Calculated properties

crystal & space group & theory & computed min. direct gap [eV] & computed band gap with SOC [eV] & computed lowest direct bandgap including spin-orbit interaction [eV] \\
\hline
La5AcN6 & C2/m & HSE06 & 0.72 & 0.56 & 0.56 \\